C₁₀H₈N₄ [P-1]
functional: r2SCAN+rVV10
average Bader volume of C: 9.9 Å^3
average Bader volume of H: 6.2 Å^3
average Bader volume of N: 14.8 Å^3

Rb2USi4O12 [P-1]
functional: HSE06 hybrid DFT
calculated band gap: 4.8 eV

SrMgZrPt₂ [I-4m2]
functional: r2SCAN meta-GGA
average QTAIM charge of Sr: 1.39 e
average QTAIM charge of Mg: 1.51 e
average QTAIM charge of Zr: 1.47 e
average QTAIM charge of Pt: -2.18 e

Ta₂FePdSn₂ [I-42d]
functional: r2SCAN meta-GGA
tin 5s occupation number per atom: 1.3
band center ε_5s − E_VBM of occupied Sn states: -7.99 eV
tin 5p occupation number per atom: 3.0
band center ε_5p − E_VBM of occupied Sn states: -3.01 eV

V2Co2Au [P4/mbm]
functional: r2SCAN meta-GGA
average QTAIM charge of V: 1.08 e
average QTAIM charge of Co: -0.69 e
average QTAIM charge of Au: -0.79 e

LaRh₅Si₂ [Immm]
functional: r2SCAN meta-GGA
worst-axis resistivity scaling figure of merit ρ_0 × λ: 19.0 ×10⁻¹⁶ Ω m²

Fr₂Li₂HfPo₄ [C222]
functional: r2SCAN+rVV10
average Bader volume of Fr: 45.9 Å^3
average Bader volume of Li: 4.2 Å^3
average Bader volume of Hf: 18.9 Å^3
average Bader volume of Po: 60.5 Å^3

Th₃B₂C₃ [P2/m]
functional: r2SCAN meta-GGA
ε″ (interband, 3 eV): 8.5
ε″ (interband, 5 eV): 6.5

RbNTeO3F4 [P-1]
functional: r2SCAN meta-GGA
formation energy relative to the convex hull: 0.0 meV atom⁻¹
cohesive energy of the solid: 3.66 eV/atom
ρ: 3.62 g/cm^3
formation energy with SOC: -1.671 eV/atom

Sr(PF6)F [P-1]
functional: r2SCAN meta-GGA
G: 13.5 GPa
Young's modulus E: 35.9 GPa
Poisson coefficient: 0.32
ρ: 3.56 g/cm^3
bulk modulus under hydrostatic loading: 30.7 GPa
universal anisotropy index A^U: 5.0

Ca2Ir2InSn3 [Cm]
functional: r2SCAN meta-GGA
G: 42.1 GPa
Young's modulus E: 108 GPa
Poisson coefficient: 0.28
ρ: 8.72 g/cm^3
bulk modulus under hydrostatic loading: 82.2 GPa
universal anisotropy index A^U: 0.75

Zn₅Al₃ [Cmmm]
functional: r2SCAN meta-GGA
enthalpy of formation: 0.0 eV/atom